Calculated properties

wurtzite AlN in P6₃mc, no. 186, +2% [112̄0] uniaxial strain
functional: B3PW91
calculated electronic band gap: 5.89 eV
experiment: unstrained AlN (wurtzite, P63mc): band gap = 6.2 eV (298 K)

AlAs₄In₃ in P4̄3m, no. 215
functional: PET-OMat-S (machine-learned potential)
lowest optical phonon frequency at Γ (imaginary shown as negative): 50.62 cm-1

InGaAlN3 in Cm, +2.25% shear strain between [001] and [010]
functional: DFT-PBE
directionally averaged hole effective mass (harmonic mean): 0.358 mₑ
energy relative to the unstrained structure: 1.824 meV/atom
tangential stress: 2.049 GPa

AlGaIn₂O₆ in R3, no. 146
functional: SevenNet-l3i5 (machine-learned potential)
volume: 11.0 Å³ per atom

InN₇Sc₆ in R3̄m, no. 166
functional: PET-OMat-S (machine-learned potential)
remark: without LO-TO splitting
top zone-centre optical mode: 630 cm-1

AlN₄Sc₂Y in I4/mmm, no. 139
functional: DFT-PBEsol
bulk modulus B: 201 GPa

Ge₄Si₃Sn in R3m, no. 160, -2.25% isotropic strain within the (0001) plane
functional: GFN1-xTB (tight binding)
volume: 23.5 Å³ per atom

Cd₂GeO₆Si in R3, no. 146
functional: SevenNet-0 (machine-learned potential)
C44: 26.06 GPa
ν_VRH: 0.360
polycrystalline P-wave velocity: 5.874 km/s
polycrystalline transverse sound velocity: 2.746 km/s
elastic Debye temperature θD: 410.5 K